DFT results

film of Fm-3m Pd (111) on Pm-3m RuAl (111) by r2SCAN+rVV10 => W_sep 4.51 J/m², shortest interatomic distance across the interface 2.32 Å, ΔΦ (Pd relative to RuAl) 0.67 eV
I4/mmm Pt2Si(112) on Cmc21 BaMgF4(010) by r2SCAN+rVV10 (remark: this method failed a lab check: work of separation) => W_sep 0.52 J/m²
film of P-4m2 InGaAs2 (112) [zincblende (110)] on F-43m InAs (110), coincidence cell 2 by r2SCAN+rVV10 => W_sep 1.42 J/m², shortest interatomic distance across the interface 2.47 Å, interface dipole Δ 0.07 eV
film of Fm-3m ScS (100) on P4/nmm BaHfN2 (001) by r2SCAN+rVV10 (remark: this method failed a lab check: work of separation) => W_sep 0.66 J/m²
P31c Si3N4(10-10) on Fd-3m Si(110) by r2SCAN+rVV10 => W_sep 3.09 J/m², shortest interatomic distance across the interface 1.70 Å, interface dipole Δ -1.25 eV
film of Pm-3n Nb3Au (111) on Fd-3m Bi2Ir2O7 (111) by r2SCAN+rVV10 => W_sep 3.99 J/m², shortest interatomic distance across the interface 1.91 Å, ΔΦ (Nb3Au relative to Bi2Ir2O7) -1.82 eV
Pd (111)/rutile-structured GeO2 (110) interface by r2SCAN+rVV10 (remark: this method failed a lab check: a work of adhesion's change between two substrates) => W_sep 1.19 J/m², W_adh (upper limit 2 × metal surface energy) 1.19 J/m², wetting angle 112 °
film of I-42d CuInTe2 (110) on F-43m BP (110) by r2SCAN+rVV10 => W_sep 1.01 J/m², shortest interatomic distance across the interface 2.18 Å, interface dipole Δ -0.75 eV
film of P63/mmc BaAgP (0001) on P-3m1 AgScSe2 (0001) by r2SCAN+rVV10 => W_sep 1.82 J/m², shortest interatomic distance across the interface 2.40 Å, interface dipole Δ -1.68 eV
film of P63/mmc Ti3Al (10-10) on R3c LiTaO3 (11-20) by r2SCAN+rVV10 (remark: this method failed a lab check: work of separation) => W_sep 2.77 J/m²
film of Pbam Y4C5 (010) on Pm-3m TiRu (111) by r2SCAN+rVV10 => W_sep 3.86 J/m², shortest interatomic distance across the interface 1.93 Å, ΔΦ (Y4C5 relative to TiRu) -1.31 eV
film of F-43m CdS (110) on R-3m CuAlO2 (01-12) by r2SCAN+rVV10 => W_sep 0.81 J/m², shortest interatomic distance across the interface 2.57 Å, interface dipole Δ 0.34 eV
P-421m AgYTe2(001) on Pa-3 MgTe2(100) by r2SCAN+rVV10 => W_sep 0.71 J/m², shortest interatomic distance across the interface 2.93 Å, interface dipole Δ -0.15 eV
film of P-6m2 MoC (10-10) on P42/mnm ZnSb2O6 (100) by r2SCAN+rVV10 (remark: this method failed a lab check: work of separation) => W_sep 2.14 J/m²
film of I4mm Pb2ZrTiO6 (110) [perovskite (100)] on Fm-3m MgO (100) by r2SCAN+rVV10 => W_sep 2.17 J/m², shortest interatomic distance across the interface 2.08 Å, interface dipole Δ 0.29 eV
I4/mmm Ca2ZnN2(110) on C2/c BiVO4(110) by r2SCAN+rVV10 => W_sep 1.40 J/m², shortest interatomic distance across the interface 2.19 Å, interface dipole Δ -0.43 eV
film of Pm-3m ZrIr3 (100) on Im-3m Ir3Ge7 (100) by r2SCAN+rVV10 => W_sep 4.05 J/m², shortest interatomic distance across the interface 2.42 Å, ΔΦ (ZrIr3 relative to Ir3Ge7) 0.56 eV
Co (0001)/KBr (001) interface by r2SCAN+rVV10 (remark: this method failed a lab check: a work of adhesion's change between two substrates) => W_sep 0.46 J/m², W_adh (upper limit 2 × metal surface energy) 0.46 J/m², wetting angle 145 °
film of Pnma Mg2SiO4 (101) on I4mm Pb2ZrTiO6 (110) [perovskite (100)] by r2SCAN+rVV10 => W_sep 2.30 J/m², shortest interatomic distance across the interface 1.95 Å, interface dipole Δ -0.92 eV
film of I4/mmm SrO2 (001) on P-3m1 CaMg2N2 (10-11) by r2SCAN+rVV10 => W_sep 0.76 J/m², shortest interatomic distance across the interface 2.11 Å, interface dipole Δ -0.30 eV
Ba (110)/Al-terminated Ti2AlC (0001) interface by r2SCAN+rVV10 => W_sep 1.35 J/m², W_adh (upper limit 2 × metal surface energy) 0.80 J/m², wetting angle 0 °, interfacial separation 2.82 Å
Pt3Sn (111)/GaPO4 (01−12) interface by r2SCAN+rVV10 (remark: this method failed a lab check: a work of adhesion's change between two substrates) => W_sep 0.82 J/m², W_adh (upper limit 2 × metal surface energy) 0.82 J/m², wetting angle 121 °
film of P42/mnm SnO2 (100) on R-3m KLaO2 (0001) by r2SCAN+rVV10 => W_sep 0.54 J/m², shortest interatomic distance across the interface 2.76 Å, interface dipole Δ 3.98 eV
film of I-4 Ti3Ge (110) on R-3m CdCN2 (01-12) by r2SCAN+rVV10 (remark: this method failed a lab check: work of separation) => W_sep 1.95 J/m²